DFT results

With HSE06, we obtain for rhombohedral VTe2 (R3m) a computed smallest direct gap of 1.08 eV.
With HSE06, we obtain for monoclinic UFeH6 (C2/m) a computed smallest direct gap of 2.39 eV.
Calculations on hexagonal Y2Ir9B6 (P6/mmm) with r2SCAN yield a mean Bader effective charge QB of Y of 1.90 e, a mean Bader effective charge QB of Ir of -0.50 e and a mean Bader effective charge QB of B of 0.11 e.
Calculations on orthorhombic Ca2Co2Ir3B4 (Fmmm) with r2SCAN yield a mean Bader effective charge QB of Ca of 1.41 e, a mean Bader effective charge QB of Co of -0.09 e, a mean Bader effective charge QB of Ir of -0.60 e and a mean Bader effective charge QB of B of -0.21 e.
With r2SCAN, we obtain for orthorhombic YTaNi2Sn2 (Pmn21) an energy spacing of the two uppermost valence bands of 0.01 eV.
With r2SCAN, we obtain for orthorhombic Y2Zn3 (Fdd2) an Y magnetic moment of 0.10 μB.
With r2SCAN, we obtain for orthorhombic La2Ge3 (Immm) a Drude plasma frequency of 2.74 eV, an rms Fermi velocity ⟨v_F²⟩^(1/2) of 4.73 ×10⁵ m/s, a ρ·λ of 33.7 ×10⁻¹⁶ Ω m², a min. plasma freq. of 2.25 eV, a largest principal plasma frequency of 3.35 eV and a ρλ along the most favorable axis of 23.9 ×10⁻¹⁶ Ω m².
With r2SCAN, we obtain for parkerite-type Ni3Bi2Se2 a mean Bader effective charge QB of Ni of 0.06 e, a mean Bader effective charge QB of Bi of 0.43 e and a mean Bader effective charge QB of Se of -0.53 e.
Calculations on trigonal Li3LaP2 (P-3m1) with r2SCAN yield a nearest-neighbour bond length d(Li–P) of 2.54 angstrom, a Li–Li nearest-neighbor distance of 2.62 angstrom and a nearest-neighbour bond length d(La–P) of 3.04 angstrom.
Calculations on monoclinic BaY(BO3)2 (C2/c) with HSE06 yield a computed band gap in one spin channel of 7.23 eV.
With r2SCAN+rVV10, we obtain for rhombohedral HgInPSe (R3m) a me* in the ab plane of 0.039 m_e and an electron effective mass along c of 0.048 m_e.
Calculations on orthorhombic Fe14CoGe (Cmmm) with r2SCAN yield a mean Bader atomic volume of iron of 11.6 Å³, a mean Bader atomic volume of cobalt of 12.0 Å³ and a mean Bader atomic volume of germanium of 14.7 Å³.
With r2SCAN+rVV10, we obtain for monoclinic NiCo3Se8 (C2/m) an elastic modulus c44 of 31.1 GPa, an elastic modulus c55 of 15.0 GPa, an elastic modulus c66 of 15.4 GPa, an elastic modulus c15 of -0.5 GPa, an elastic modulus c25 of 9.5 GPa and an elastic modulus c35 of -10.6 GPa.
With HSE06, we obtain for triclinic BaCuHg2F8 (P-1) a computed E_gap of 3.74 eV.
Calculations on rhombohedral Mg7SBr12 (R-3) with r2SCAN+rVV10 shifted to the HSE06 gap yield a refractive index extrapolated to infinite wavelength of 1.89, an ion-clamped dielectric constant of 3.58, an index of refraction at 589 nm of 1.93, a birefringence in the long-wavelength limit of 0.004, a Δn(589 nm) of 0.004 and a Vd of 34.
With r2SCAN, we obtain for monoclinic V2CrGa2 (C2/m) a V 3d orbital occupancy per atom of 3.9, a DOS-weighted average of E − EF over occupied V 3d states of -1.53 eV, a Cr 3d orbital occupancy per atom of 5.1, a DOS-weighted average of E − EF over occupied Cr 3d states of -1.89 eV, a Ga 4s orbital occupancy per atom of 1.1 and a DOS-weighted average of E − EF over occupied Ga 4s states of -7.12 eV.
With r2SCAN, we obtain for orthorhombic SrPd5P2 (Immm) a nearest-neighbour bond length d(Pd–P) of 2.30 angstrom and a nearest-neighbour bond length d(Sr–P) of 3.21 angstrom.
With HSE06, we obtain for trigonal Rb2GdTmS4 (P-3m1) (remark: 4f levels left out) a computed E_gap of 3.25 eV.
With r2SCAN shifted to the HSE06 gap, we obtain for hexagonal Ba3TaN3Cl2 (P63cm) a refractive index extrapolated to infinite wavelength of 2.12, an ion-clamped dielectric constant of 4.51, an index of refraction at 589 nm of 2.21, a birefringence in the long-wavelength limit of 0.066, a Δn(589 nm) of 0.069 and a Vd of 16.
Calculations on Zr2Ir5Ga (Pbam) with r2SCAN yield a reflectance (λ = 450 nm) of 55 %, a reflectance (λ = 550 nm) of 53 %, a reflectance (λ = 633 nm) of 50 % and a reflectance (λ = 650 nm) of 50 %.
Calculations on Cs2(OH)Br (P21/m) with r2SCAN+rVV10 yield a Br 4p orbital occupancy per atom of 5.8 and a DOS-weighted average of E − E_VBM over occupied Br 4p states of -1.26 eV.
With r2SCAN+rVV10, we obtain for monoclinic KNbCl6 (C2/c) a nearest-neighbour bond length d(Nb–Cl) of 2.36 angstrom and a nearest-neighbour bond length d(K–Cl) of 3.42 angstrom.
Calculations on rhombohedral K6NpO6 (R-3) with r2SCAN+U yield a volume per atom of 18.8 Å³/atom.
With r2SCAN+rVV10, we obtain for C8H11N3O6S (P-1) an electron effective mass along an axis tilted 9 degrees from [1−10] of 2.6 m_e and an electron effective mass along an axis tilted 2 degrees from [110] of 7.2 m_e.